Computed values

rhombohedral Al3IrMg2 [R-3m, rhombohedral] by PBEsol -> volume 16.6 Å³ per atom
SrAg2GeS4 [I222] by LDA -> volume 20.9 Å³ per atom
monoclinic Cu2AgFrSe2 [C2/m, monoclinic], +1% biaxial strain in the (010) plane by PBEsol -> volume 31.2 Å³ per atom
orthorhombic Mo2Nb2CN2 [Imm2, orthorhombic] by r2SCAN+SOC -> volume 11.5 Å³ per atom
tetragonal CuNb2 [P4/nmm, tetragonal] by PBEsol -> volume 15.7 Å³ per atom
monoclinic Ag2NaKC4N4 [P2/m, monoclinic], at 8 GPa by r²SCAN -> volume 14.3 Å³ per atom
orthorhombic AlV2 [Cmcm, orthorhombic], +1% biaxial strain in the (010) plane by HISS -> volume 13.6 Å³ per atom
tetragonal Pb2Hf [P4/nmm, tetragonal] by HSE06 -> volume 26.0 Å³ per atom
orthorhombic AlIn3P3Sb [Pmm2, orthorhombic], +3% biaxial strain in the (100) plane by optB88-vdW -> volume 28.8 Å³ per atom
CsKCd2SPo2 [Cm], +2.4% biaxial strain in the (001) plane by r2SCAN+rVV10 -> volume 37.0 Å³ per atom
SrRu2O6 [P-31m], +1.6% biaxial strain in the (10-10) plane by PET-MAD-S 1.6 (machine-learned potential) -> volume 13.9 Å³ per atom
rhombohedral ordered Sn0.375Si0.625 [R3m, rhombohedral] by PBEsol -> volume 24.9 Å³ per atom
tetragonal SnTe3 [P4/mmm, tetragonal] by HSE06 -> volume 31.8 Å³ per atom
MnAu5 [Cmmm] by PBEsol -> volume 16.6 Å³ per atom
MgCd3Te3Se [Pm] by r²SCAN -> volume 33.2 Å³ per atom
Cd8S6SeTe [R3m], -2% uniaxial strain along [0001] by r²SCAN -> volume 26.7 Å³ per atom